{"formula": "OH-terminated α-cristobalite SiO2(101) bearing 4.9 single Si–OH groups per square nanometer", "case": "O atom (in C4H10AlO4; bonded to H and O) of the adsorbed product of the step O-AlMe(OiPr)* + O3 → O-AlMe(OCMe2-OOOH)* (earlier: AlMe2(OiPr) monomer binds at O-H and loses Me as CH4), coverage 0.61 × 10¹⁴ cm⁻²", "xc": "r2SCAN+rVV10", "remark": "the product may have lower forms", "bonded O–H distance [Å]": 0.97, "oxygen–oxygen bond length [Å]": 1.42, "height relative to the topmost heavy atom of the surface before adsorption [Å]": 1.5}